DFT results

r2SCAN run on MoVGaC in P-3m1 finished: density = 7.607 g/cm³, mean distance to the nearest neighbour = 2.224 Å, lattice constant a = 2.977 Å, lattice constant c = 13.00 Å, mean distance from the V site to its 3 nearest neighbours = 2.028 Å